Computed values

tetragonal CuTi [#129] by LDA => frequency of the lowest Γ-point optical mode (negative values denote imaginary frequencies) 187.7 cm-1
cubic Ag3Zn [#221] by PET-OMAD-S (machine-learned potential) => frequency of the lowest Γ-point optical mode (negative values denote imaginary frequencies) 106.6 cm-1